At the PET-MAD, anharmonic (SCPH), static frequency at 300 K, on a structure that the potential relaxed and DFT didn't level, monoclinic Zr₂ON₂ (space group #12) (temperature: 300) shows a static frequency of the lowest Γ-point optical phonon at 300 K from SCPH with a machine-learned potential of 80 1/cm.